According to DFT (PBEsol), AlPO₄ [P6₄22, hexagonal] has an electron effective mass m* of 0.54 m₀.
According to r2SCAN+rVV10, PtSeBr [C2/m, monoclinic] has a volumetric mass density of 7.818 g/cc, an avg. NN distance r_NN of 2.428 Å, a unit cell dimension a of 13.15 Å, a b of 3.563 Å, a unit-cell edge length c of 7.669 Å and a β (conventional cell) of 123.2 degrees.